DFT results

[GGA-PBEsol] tetragonal SnCs₂Cl₂I₂ in I4/mmm: elastic constant C13 = 5.16 GPa, elastic constant C33 = 26.66 GPa, elastic constant C44 = 2.17 GPa, Poisson's ratio (Hill average) = 0.326
[AM05] tetragonal AgNa₂Cl₃ in I4/mmm: elastic constant C13 = 16.47 GPa, elastic constant C33 = 52.26 GPa, elastic constant C44 = 9.70 GPa, Poisson's ratio (Hill average) = 0.307, longitudinal speed of sound in a polycrystal = 3.713 km/s, transverse speed of sound in a polycrystal = 1.959 km/s
[GGA-PBEsol] tetragonal silver lanthanum double molybdate in I4̄: elastic constant C13 = 56.93 GPa, elastic constant C33 = 111.4 GPa, elastic constant C44 = 18.14 GPa, Poisson's ratio (Hill average) = 0.363
[r²SCAN] rhombohedral V₂CS in R3̄m: elastic constant C13 = 155.8 GPa, elastic constant C33 = 375.7 GPa, elastic constant C44 = 118.5 GPa, Poisson's ratio (Hill average) = 0.255, longitudinal speed of sound in a polycrystal = 8.062 km/s, transverse speed of sound in a polycrystal = 4.622 km/s
[GGA-PBEsol] Al2BP2As in I-4m2: elastic constant C13 = 68.53 GPa, elastic constant C33 = 184.3 GPa, elastic constant C44 = 59.59 GPa, Poisson's ratio (Hill average) = 0.270, Vickers hardness (empirical estimate) = 8.013 GPa, longitudinal speed of sound in a polycrystal = 7.368 km/s
[GGA-PBEsol] tetragonal NiCo₂ in I4₁/amd: elastic constant C13 = 194.5 GPa, elastic constant C33 = 336.1 GPa, elastic constant C44 = 174.4 GPa, largest spin moment on one atom = 1.680 μB, Poisson's ratio (Hill average) = 0.282, longitudinal speed of sound in a polycrystal = 6.555 km/s
[GGA-PBEsol] tetragonal Al₂GaFe₃ in P4/mmm: elastic constant C13 = 152.8 GPa, elastic constant C33 = 274.5 GPa, elastic constant C44 = 150.7 GPa, largest spin moment on one atom = 0.776 μB, Poisson's ratio (Hill average) = 0.270, longitudinal speed of sound in a polycrystal = 6.890 km/s
[GGA-PBEsol] trigonal Al₂Ga₃InN₆ in P31m: elastic constant C13 = 97.30 GPa, elastic constant C33 = 347.9 GPa, elastic constant C44 = 86.73 GPa, Poisson's ratio (Hill average) = 0.269, Vickers hardness (empirical estimate) = 15.05 GPa, longitudinal speed of sound in a polycrystal = 7.580 km/s
[GGA-PBEsol] trigonal Fe₄MoTa in P3̄m1 (remark: doubtful): elastic constant C13 = 157.6 GPa, elastic constant C33 = 401.8 GPa, elastic constant C44 = 113.2 GPa, largest spin moment on one atom = 1.042 μB, Poisson's ratio (Hill average) = 0.282, longitudinal speed of sound in a polycrystal = 6.054 km/s
[GGA-PBEsol] MoIr2Al in P4/mmm: elastic constant C13 = 208.4 GPa, elastic constant C33 = 411.7 GPa, elastic constant C44 = 200.1 GPa, Poisson's ratio (Hill average) = 0.255, longitudinal speed of sound in a polycrystal = 5.840 km/s, transverse speed of sound in a polycrystal = 3.347 km/s
[GGA-PBEsol] trigonal HgCd₅S₂Se₄ in P3: elastic constant C13 = 39.70 GPa, elastic constant C33 = 86.37 GPa, elastic constant C44 = 13.22 GPa, Poisson's ratio (Hill average) = 0.371
[GGA-PBEsol] Mn3Fe4 in I4/mmm: elastic constant C13 = 209.4 GPa, elastic constant C33 = 294.1 GPa, elastic constant C44 = 163.0 GPa, largest spin moment on one atom = 2.251 μB, Poisson's ratio (Hill average) = 0.314, longitudinal speed of sound in a polycrystal = 6.655 km/s
[GGA-PBEsol] rhombohedral Cu₂NiBa in R3̄m: elastic constant C13 = 20.41 GPa, elastic constant C33 = 105.6 GPa, elastic constant C44 = 8.64 GPa, Poisson's ratio (Hill average) = 0.334
[GGA-PBEsol] trigonal Al₂NiTi in P3m1: elastic constant C13 = 75.83 GPa, elastic constant C33 = 246.2 GPa, elastic constant C44 = 51.11 GPa, Poisson's ratio (Hill average) = 0.306, longitudinal speed of sound in a polycrystal = 6.395 km/s, transverse speed of sound in a polycrystal = 3.379 km/s
[GGA-PBEsol] tetragonal SnCdNaKS₄ in I4̄: elastic constant C13 = 20.89 GPa, elastic constant C33 = 20.83 GPa, elastic constant C44 = 12.17 GPa, Poisson's ratio (Hill average) = 0.333, longitudinal speed of sound in a polycrystal = 3.449 km/s, transverse speed of sound in a polycrystal = 1.727 km/s
[GGA-PBEsol] tetragonal InCd₂NaS₄ in I4̄2m: elastic constant C13 = 43.55 GPa, elastic constant C33 = 52.37 GPa, elastic constant C44 = 20.20 GPa, Poisson's ratio (Hill average) = 0.375, longitudinal speed of sound in a polycrystal = 4.058 km/s, transverse speed of sound in a polycrystal = 1.814 km/s
[rVV10] trigonal Pb₂GeBr₆ in P3̄1m: elastic constant C13 = 12.84 GPa, elastic constant C33 = 22.91 GPa, elastic constant C44 = 7.21 GPa, Poisson's ratio (Hill average) = 0.315
[GGA-PBEsol] tetragonal CuPt₄Fe₃ in P4/mmm: elastic constant C13 = 178.7 GPa, elastic constant C33 = 314.9 GPa, elastic constant C44 = 122.6 GPa, largest spin moment on one atom = 2.887 μB, Poisson's ratio (Hill average) = 0.308
[GGA-PBEsol] trigonal Ni₂PdCo₃ in P3m1: elastic constant C13 = 125.0 GPa, elastic constant C33 = 419.4 GPa, elastic constant C44 = 92.62 GPa, largest spin moment on one atom = 1.810 μB, Poisson's ratio (Hill average) = 0.292, longitudinal speed of sound in a polycrystal = 6.151 km/s
[GGA-PBEsol] tetragonal Ga₂Ti₂Y in I4/mmm: elastic constant C13 = 69.33 GPa, elastic constant C33 = 188.9 GPa, elastic constant C44 = 71.76 GPa, largest spin moment on one atom = 0.508 μB, Poisson's ratio (Hill average) = 0.289
[GGA-PBEsol] SrLaAsS in R3m: elastic constant C13 = 39.38 GPa, elastic constant C33 = 87.96 GPa, elastic constant C44 = 44.68 GPa, Poisson's ratio (Hill average) = 0.242, longitudinal speed of sound in a polycrystal = 4.637 km/s, transverse speed of sound in a polycrystal = 2.705 km/s
[GGA-PBEsol] tetragonal PtCo₂Ir in P4/nmm: elastic constant C13 = 194.2 GPa, elastic constant C33 = 381.8 GPa, elastic constant C44 = 161.2 GPa, largest spin moment on one atom = 1.591 μB, Poisson's ratio (Hill average) = 0.288, longitudinal speed of sound in a polycrystal = 5.090 km/s
[GGA-PBEsol] tetragonal RuMnCaSi₂ in I4̄m2: elastic constant C13 = 83.56 GPa, elastic constant C33 = 189.3 GPa, elastic constant C44 = 74.01 GPa, largest spin moment on one atom = 2.386 μB, Poisson's ratio (Hill average) = 0.272, longitudinal speed of sound in a polycrystal = 6.309 km/s
[rVV10] Ga4Se3S in P-6m2: elastic constant C13 = 12.50 GPa, elastic constant C33 = 37.93 GPa, elastic constant C44 = 9.55 GPa, Poisson's ratio (Hill average) = 0.259